Calculated properties

According to PBEsol ΔSCF on r2SCAN+rVV10 geometries, a surface Hf atom (bonded to 6 O and H; 3.3 Å below the adsorbate-free surface's top heavy atom) beside intact adsorbed SiH3(NiPr2) on amorphous HfO2 with 6.7 OH per nm² (coverage 0.84 per nm²) (remark: its lab check passed, but had no case like this; one small patch, and a learned potential made the glass; less sure for a transition metal in a compound) has a core-level Hf 4f7/2 binding-energy shift (relative to the substrate's own line) of 0.17 eV.